V$_5$S$_8$ (C2/m); Meep, on r²SCAN with the gap of HSE06; wire grid polarizer contrast ratio at 365 nm: 21.4 dB; wire-grid polarizer transmittance at 365 nm: 69 %
Sc7Ge2Te2 (Imm2); Meep, on r²SCAN+rVV10; wire grid polarizer contrast ratio at 365 nm: 21.6 dB; wire-grid polarizer transmittance at 365 nm: 66 %
Mn$_8$Ge (Fmmm); Meep, on r²SCAN+rVV10; wire grid polarizer contrast ratio at 365 nm: 31.0 dB; wire-grid polarizer transmittance at 365 nm: 65 %
Ti3Mn (Fm-3m); Meep, on r²SCAN+rVV10; wire grid polarizer contrast ratio at 365 nm: 43.1 dB; wire-grid polarizer transmittance at 365 nm: 62 %